Calculated properties

HSE predicts that antimony(III) oxide [R-3c] has a calculated min. direct gap of 3.340 eV and a 50th-percentile optical transition energy of 6.920 eV. Experimentally, Sb2O3 (orthorhombic, Pccn) has an optical gap of 3.3 eV.
GW (G0W0 from PBE) gives MgCd4Zn3S8 [P3m1] a calculated min. direct gap of 2.166 eV.
HSE gives strontium gallium tantalum oxide (SrGaTaO5) [C2/c] (-0.75% uniaxial strain along [010]) a calculated min. direct gap of 5.311 eV, an E_strained − E_unstrained of 0.553 meV atom⁻¹ and a uniaxial stress (+ tensile, − compressive) of -1.600 GPa.
mTASK gives Zr4N2O5 [I4cm] (+2% biaxial strain in the (110) plane) a calculated min. direct gap of 3.657 eV.
TPSSh gives MgTl2Se4 [P-42m] a calculated min. direct gap of 0.943 eV.
evGW0@PBEsol gives Pb3CdS4 [P-43m] a calculated min. direct gap of 1.928 eV and a 50th-percentile optical transition energy of 5.152 eV.
LDA+U predicts that barium titanium oxide (Ba3Ti2O7) [Imm2] (-1% biaxial strain in the (010) plane) has a calculated min. direct gap of 2.470 eV.
MS-PBEl predicts that Mg4Zn4Se7Te [P3m1] has a calculated min. direct gap of 1.082 eV.
WC gives CaZnSeTe [R3m] (remark: doubtful: the gap is so narrow that the bands may be crossed or inverted) a calculated min. direct gap of 0.159 eV.
r²SCAN predicts that andalusite (Al2SiO5) (+1.8% shear strain between [100] and [001]) has a calculated min. direct gap of 5.654 eV. In the lab, unstrained Al2SiO5 (andalusite, Pnnm) shows a band gap of 9.2 eV (300 K, normal-incidence specular reflectance).
r²SCAN predicts that BaCaAsH [P6_3mc] has a calculated min. direct gap of 2.006 eV.
evGW@r²SCAN predicts that KInP2S7 [C2] (at 1 GPa) has a calculated min. direct gap of 4.123 eV.
LMBJ gives tetragonal beta-bismuth(III) oxide (+1% uniaxial strain along [110], other dimensions held) a calculated min. direct gap of 2.739 eV. Experimentally, unstrained Bi2O3 (β, tetragonal, P-421c) has a band gap of 2.58 eV.
GGA-PBEsol gives Cs2NaCoC6N6 [Fm-3m] a calculated min. direct gap of 4.511 eV.
HSE06+D3(BJ) gives Zr5S4Se6 [C2/m] a calculated min. direct gap of 1.318 eV.
HSE gives rubidium hafnium oxide (Rb4HfO4) [I-42m] a calculated min. direct gap of 3.520 eV.
N12-SX gives SnPSe [Pnna] (-2% biaxial strain in the (001) plane) a calculated min. direct gap of 2.342 eV.
M06-2X predicts that In7GaP5As3 [P3m1] has a calculated min. direct gap of 3.525 eV.
r²SCAN gives SrPbMo2O8 [I-4] a calculated min. direct gap of 3.650 eV.
HSE predicts that sodium aluminum hydride (Na2AlH5) [P4/mmm] has a calculated min. direct gap of 3.260 eV and a hole conductivity effective mass (directional harmonic mean) of 0.903 m0.
HSE predicts that lead cadmium sulfide (PbCd3S4) [Pm] (+0.75% biaxial strain in the (001) plane) has a calculated min. direct gap of 2.631 eV, a hole conductivity effective mass (directional harmonic mean) of 0.802 m0, an E_strained − E_unstrained of 0.471 meV atom⁻¹ and a mean biaxial stress (tension positive) of 0.437 GPa.
HSE06+D3(BJ) gives HfSe3 [P21/m] (-3% biaxial strain in the (001) plane, other dimensions held) (remark: doubtful) a calculated min. direct gap of 0.874 eV.
rev-vdW-DF2 predicts that Al7P4Sb3 [R3m] has a calculated min. direct gap of 0.424 eV.
SOGGA predicts that CaCu2GeSe4 [I-4] has a calculated min. direct gap of 0.422 eV.
TPSS gives BeHg3Te3S [R3m] a calculated min. direct gap of 0.437 eV.
HSE06+D3 gives CH5NS2 [Pc] (at 4 GPa) a calculated min. direct gap of 2.270 eV.
DD-RSH-CAM gives Pb2AlNbO6 [Fm-3m] (+1.2% uniaxial strain along [110]) a calculated min. direct gap of 4.664 eV.
HSE gives thallium silver hydride (Tl3AgH4) [Imm2] a calculated min. direct gap of 2.049 eV.
HSE predicts that barium hafnium sulfide (Ba5Hf4S13) [I4/mmm] has a calculated min. direct gap of 1.750 eV.
DD-RSH-CAM gives KTlI2 [R-3m] (at 2 GPa) a calculated min. direct gap of 4.354 eV.
HSE predicts that Al5N3O3 [Pmm2] has a calculated min. direct gap of 5.184 eV.
DD-PBE0 gives C5H3At2N [Fmm2] (on the lattice of C5H3I2N) a calculated min. direct gap of 4.502 eV.